DFT results

MACE-MPA-0 (machine-learned potential) predicts that Zn2AgOH3 (P4/mmm) (remark: without LO-TO splitting) has a highest optical phonon frequency at Γ of 922 1/cm. GGA-PBEsol gives a sheet of BiSbSe2Te (remark: without LO-TO splitting) a highest optical phonon frequency at Γ of 189 1/cm. GGA-PBE predicts that PtRb2S2 (Immm) (under uniaxial strain of -2.4% in the [100] direction) (remark: without LO-TO splitting) has a highest optical phonon frequency at Γ of 336 1/cm. PET-OMat-S+D3(BJ) (machine-learned potential) gives Na2HCl (R-3m) (+1% biaxial strain in the (10-10) plane) (remark: without LO-TO splitting) a highest optical phonon frequency at Γ of 683 1/cm.